{"formula": "MgGeP2", "sg": "I-42d", "xc": "PET-OMAD-S (machine-learned potential)", "single-crystal elastic constant C44 [GPa]": 41.28, "VRH Poisson's ratio": 0.306, "v_L (polycrystal) [km s⁻¹]": 5.970, "transverse sound velocity v_t of the polycrystalline aggregate [km s⁻¹]": 3.157, "Debye temperature Θ_D from the average sound velocity [K]": 375.3}